Computed values

Calculations on an In atom (neighbours O at 2.10, 2.12, 2.17, 2.21 and 2.41 Å; nearest metal In at 3.18 Å; 2.02 Å from the defect) at an O vacancy (charge +1; the missing O was bonded to 2 In and 1 Zn; nearest metals Zn at 1.9 Å, In at 2.0 Å, In at 2.0 Å, Ga at 3.3 Å and Zn at 3.6 Å) in a-InGaZnO₄ (cooling rate 3 K/ps) with DFT (r2SCAN) (remark: a learned potential made the glass; this form is never the stable one in HSE06) yield an integrated s spin density within the atom's PAW sphere of 0.043 electrons, an atomic p spin population (PAW sphere) of 0.027 electrons and a l = 2 spin population in the atom's PAW augmentation sphere of 0.007 electrons.